Formula & Symmetry & Method & Remark & Cell volume per atom [Å³/atom] \\
\hline
Si4 Ta1 Ti2 Zr1 & Pm, No. 6 & AM05 & - & 15.3 \\
F4 Ga1 Tl1 & P4/mmm, No. 123 & r²SCAN & doubtful: two programs disagree under PBEsol & 15.3 \\
ordered Sn₀.₆Ge₀.₂Si₀.₂ & R3m, No. 160 & HISS & - & 28.7 \\
Cu3 Ir1 & Pmmm, No. 47 & OFR2 & - & 12.2 \\